Computed values

the reaction Ru(Me-amd)2(CO)2* → Ru(Me-amd)(CO)2* + Me-amd* on Ru(0001), Me-amd: N,N'-dimethylacetamidinate; rev-vdW-DF2 (remark: this method puts whole depositions too far uphill); energy change of the surface reaction, each species adsorbed on its own -1.75 eV